formula	space group	functional	result
tetragonal La-Pd-Cu-Ga compound LaPdCuGa2	P4/nmm	r²SCAN	Pd NQCC (absolute value) 13.8 MHz; max. NQR freq. (Pd) 4.15 MHz; EFG V_zz (Cu) 1.24 ×10²¹ V/m²; η_Q(Cu) 0.00; Cu NQCC (absolute value) 6.59 MHz; max. NQR freq. (Cu) 3.29 MHz
hexagonal Mg-Co-In compound Mg2CoIn3	P6_3/mmc	r²SCAN	Co NQCC (absolute value) 52.1 MHz; max. NQR freq. (Co) 11.1 MHz; EFG V_zz (In) -12.0 ×10²¹ V/m²; η_Q(In) 0.66; In NQCC (absolute value) 225 MHz; max. NQR freq. (In) 36.1 MHz
tetragonal tantalum ruthenium rhodium germanide (TaRuRhGe)	I-4m2	r²SCAN	Ge NQCC (absolute value) 16.3 MHz; max. NQR freq. (Ge) 2.71 MHz
tetragonal Sc-Mn-Cu-Al compound ScMnCu4Al2	P4/mmm	r²SCAN	Mn NQCC (absolute value) 9.22 MHz; max. NQR freq. (Mn) 2.77 MHz; EFG V_zz (Cu) 0.48 ×10²¹ V/m²; η_Q(Cu) 0.11; Cu NQCC (absolute value) 2.56 MHz; max. NQR freq. (Cu) 1.28 MHz